Simulation summary

bare (111)-oriented aluminum surface, Cl atom (in Cl2HSi; bonded to Si, and to Al of the surface) of reacted SiHCl3 (split into Cl2HSi (on Al) and Cl (on Al)), adsorbed at an areal density of 0.91/nm² / RPBE ΔSCF on r2SCAN+rVV10 geometries (remark: not checked against measurements; other products may be lower) / core-level Cl 2p3/2 binding-energy shift (relative to Cl bonded to Si in gaseous SiHCl3, after adding the adsorbate-free surface's work function) -3.14 eV
polar orthorhombic (Pca21) HfO2 with Ag on 6.25% of the cation sites and compensating vacancies on 4.69% of the O sites, stress-free, one quasi-random Hf30Ag2O61 cell / r2SCAN+rVV10 / volume per cation site 33.32 Å³ / mean polar displacement of the anions from their fluorite sites 0.239 Å
alpha-quartz SiO2 (space group No. 154), (Na(i) + Sn(Si)) complex, charge 0, spin 1/2, about C1 symmetry, nucleus: Na with 6 O at 2.19 to 2.42 Å, part of the defect, 2.89 Å from the atom with the most spin / DFT-HSE06 (remark: the isotropic part lacks core polarization) / principal ²³Na hyperfine value (smallest in size) 0.90 MHz / principal ²³Na hyperfine value (middle in size) 1.06 MHz / principal ²³Na hyperfine value (largest in size) 2.08 MHz
4H-SiC, Mo(i), 4H polytype, charge +1, spin 1/2, about C3v symmetry, nucleus: Si with 4 C at 1.83 to 1.88 Å, 3.99 Å from the atom with the most spin, mean of 3 alike / DFT-HSE06 / net spin on the atom (in its Voronoi cell) 0.005 electrons / net p spin on the atom (in its PAW sphere) -0.002 electrons / net d spin on the atom (in its PAW sphere) 0.003 electrons
amorphous In-Ga-Zn oxide (In:Ga:Zn = 1:3:2), Zn atom (bonded to 3 O and 1 H; to 4 O without the defect; 1.80 Å from the defect) at an O vacancy holding two H (charge +2; as one H on metal and a hydroxyl; the missing O was bonded to 1 Ga and 3 Zn; nearest metals Zn at 1.8 Å, Zn at 1.9 Å, Ga at 2.2 Å, Zn at 2.9 Å and Ga at 3.3 Å) / DFT-r2SCAN (remark: not checked against measurements; a learned potential made the glass; without the cell's charged background, about 0.2 eV higher per unit of positive charge; with the core hole its sign may differ) / initial-state Zn 1s binding-energy shift (relative to its element's mean in the defect-free film) 0.99 eV / initial-state Zn 1s binding-energy shift (relative to the same atom without the defect) 0.33 eV
reaction (CH3)2NNH2* → N(CH3)2* + NH2* on Ru(0001) precovered with 2.9 tmm per nm², 1.02 nm² cell, tmm: trimethylenemethane / RPBE//rev-vdW-DF2 (remark: the reactant is unbound in this method, so this means little) / activation barrier from the adsorbed reactant 0.83 eV
an O vacancy with Mg in place of Hf beside it near the interface of amorphous HfO2 on amorphous SiO2, 1.2 Å into the amorphous HfO2 from interface 1 / DFT-HSE06 (remark: one site in one model) / net spin moment (charge state 0) 0.00 μB
zincblende AlAs, (V(As) + Te(As)) complex, net charge 0 e / DFT-r2SCAN (remark: leaves out electrons in basins with no nucleus) / Bader charge of As (mean over 2 atoms 4.2 Å from the defect's centre) -1.92 e / Bader charge of Al (one atom 4.4 Å from the defect's centre) 1.96 e / Bader charge of As (one atom 5.2 Å from the defect's centre) -1.98 e / Bader charge of As (mean over 2 atoms 5.3 Å from the defect's centre) -1.99 e / Bader charge of As (one atom 5.6 Å from the defect's centre) -1.94 e / Bader charge of Al (one atom 5.9 Å from the defect's centre) 1.99 e
NiAl (space group Pm-3m), rearranged defect that began as C on Al's site / DFT-PBEsol (remark: not checked against measurements; a host atom left its site as it relaxed) / formation energy relative to that of C's most stable site (extreme Ni-rich limit, where a native defect costs no energy) 0.00 eV / formation energy relative to that of C's most stable site (extreme Al-rich limit, where a native defect costs no energy) 1.04 eV / formation energy relative to that of C's most stable site (chemical potentials midway between their two extremes) 0.23 eV
amorphous In-Zn oxide (In:Zn = 2:1), In atom (bonded to 5 O; 3.25 Å from the defect) at an O vacancy (charge +2; the missing O was bonded to 3 In and 1 Zn; nearest metals In at 2.3 Å, In at 2.3 Å, In at 2.6 Å, Zn at 2.7 Å and In at 3.3 Å) / LAK on r2SCAN geometries (remark: such values missed their lab check, which had only other elements; a learned potential made the glass; includes a lasting rearrangement of the glass) / quadrupole coupling C_Q of ¹¹⁵In 175 MHz
initially bare VN(100), after replacing 1.5 N per nm² by 3 Cl each, 0.67 nm² cell / r2SCAN+rVV10 (remark: its electronic state is in doubt) / mean Bader charge before the modification (surface V bonded to 1 Cl of the added atoms) 1.70 e / mean Bader charge after the modification (surface V bonded to 1 Cl of the added atoms) 1.70 e / mean length of the intact back bonds to N before the modification (surface V bonded to 1 Cl of the added atoms) 2.035 Å / mean length of the intact back bonds to N after the modification (surface V bonded to 1 Cl of the added atoms) 2.067 Å
interstitial H in amorphous In-Ga-Mg oxide (In:Ga:Mg = 1:1:1), 154-atom sample no. 2 / HSE06 + transition-state theory with r2SCAN prefactors (remark: a learned potential made the glass; the activation energy is too high, to judge by measurements on In-Ga-Zn oxides) / activation energy of the defect's diffusivity (charge +1, 100 to 400 °C) 0.91 eV / log10 of the diffusivity's Arrhenius prefactor in cm²/s (charge +1, 100 to 400 °C) -2.9
the reaction cyclo[CH(SiI)CHCHCHCH]* → (Cp)* + SiI* on Si/Ti-terminated C54-TiSi2(131) (axes a < b < c) / RPBE//rev-vdW-DF2 / activation barrier from the adsorbed reactant 0.79 eV
In2O3 (Ia-3) with S on 4.17% of the O sites (1.9×10²¹ cm⁻³), periodic array of neutral dopants, at the undoped r2SCAN lattice, no spin-orbit coupling / HSE06 on r2SCAN geometries (remark: not checked against measurements) / number of free carriers per dopant in the host's bands 0.00 / calculated band gap of the undoped host 2.587 eV
amorphous Si2N2O with 1.7 NH2, 3.4 OH and 3.4 NH per nm², etch step (*N)(*O)2Si(OH) + H2O(g) + H2O(g) → (*N)(*O)Si(OH)2 + *OH + H2O(g) (H2O breaking the Si-O back bond, with a second H2O as the proton's relay), at the Si that starts bonded to O at 1.62, O at 1.63, O at 1.63 and N at 1.71 Å, whose 1.63 Å bond breaks, 1.18 nm² cell / r2SCAN+rVV10 (remark: one patch of a glass that a learned potential made; one site of one small amorphous model; the surface is metastable, as it has a lower form) / zero-point correction to the activation barrier (from the adsorbed state) 0.04 eV / zero-point correction to the transition-state energy (relative to the separated reactants) 0.26 eV / zero-point correction to the co-adsorption energy of both molecules before reaction 0.23 eV
ordered In0.25Al0.75P (space group No. 215), Ir(Al), ordered phase of the alloy / r2SCAN with HSE06 band edges (remark: such peaks were too low in GaN) / emission peak if radiative (electron capture at charge +1) 1.29 eV
W2N (space group I41/amd), free-standing 0.21 nm thick (100) film, 1 atomic layer, 300 K, current along [001] / DFT-r2SCAN (remark: not checked against measurements; magnetic here, unlike the bulk, perhaps spuriously) / ballistic conductance per width (Fermi level shifted by -0.2 eV) 1.87 G₀/nm / ballistic conductance per width (Fermi level shifted by -0.1 eV) 2.15 G₀/nm / ballistic conductance per width (Fermi level shifted by +0.1 eV) 3.25 G₀/nm / ballistic conductance per width (Fermi level shifted by +0.2 eV) 2.74 G₀/nm
bare tetragonal SrTiO3(001), SrO-ended, ordered monolayer of the carboxylic acid C5H10O2 (R-COOH → RCOO* + H*, R = butyl, H* on a surface anion), 4.95 molecules per nm², 3 per cell / r2SCAN+rVV10 on rev-vdW-DF2 geometries (remark: not checked against measurements) / reaction energy per molecule (from the uncoated surface and the gas, negative if favourable) -2.41 eV
aqueous-phase reaction between H2O and Zn(OH)(SH)(H2O)2 forming H2S and Zn(OH)2(H2O)2, 1 M undissociated species in pure water, implicit solvent only / LC-ωPBE-D3(BJ)/SMD//B3LYP-D4 (remark: checked against only a few measurements) / Gibbs energy of reaction at 25 °C 49.7 kJ/mol
h-BN (space group P63/mmc), Al on B's site next to B on N's site, at the measured lattice, charge +1, spin 1/2, about Cs symmetry, nucleus: Al with 3 N at 1.77 to 1.99 Å, part of the defect, 2.19 Å from the atom with the most spin / DFT-HSE06 (remark: the isotropic part lacks core polarization) / isotropic ²⁷Al hyperfine coupling a 160 MHz / axial ²⁷Al hyperfine coupling b (A∥ = a + 2b) 16.9 MHz
Pd2 Si1 (space group No. 189), Bi(Si), most stable of the symmetry-inequivalent sites / RPBE on r2SCAN geometries (remark: not checked against measurements) / solution energy (against bulk Bi and bulk Si) 1.63 eV
cleavage of the Ge-Ge linkage in the Ge cluster model GeH(GeH3)(OH)-GeH3 by aqueous HF together with H3O⁺, extra explicit H2O: 3, etchant: 1 mol/L, preassociated, mechanism: associative / r2SCAN-D4/SMD//B3LYP-D4 (remark: this method missed its lab check; ωB97M-V's barriers for Ge and SiGe are far above those from measured etch rates) / Gibbs energy barrier at 25 °C (largest rise from the reactants or any minimum reached first) 143.5 kJ/mol / log10 of the Eyring rate per bond in s⁻¹ (25 °C, 1 mol/L of preassociated etchant) -12.3
reaction Al(N(CH3)2)3* → Al(N(CH3)2)2* + N(CH3)2* on Al-terminated θ-CuAl2(001) precovered with 3.8 N(CH3)2 per nm², cell cross-section 1.83 nm^2 / harmonic transition-state theory on RPBE//rev-vdW-DF2 (remark: the surface itself rearranges; the layer rearranges into a higher form than its reference, and a lower one may exist; may be too fast, as any rise to the separated fragments isn't counted) / log10 of the reaction probability per collision from the gas (300 °C, if the layer doesn't block it) -38.9
single As vacancy near where Al2O3 meets the Ga-terminated (001) face of GaAs, d = 7.6 Å from interface 1 on the GaAs side, upper GaAs (001) face with cation termination contacting Al2O3, 4×Ga coordination / DFT-r2SCAN (remark: one site in one model; the same calculation in HSE06 missed its lab check) / transition level above valence band of GaAs (+1/-1) 0.44 eV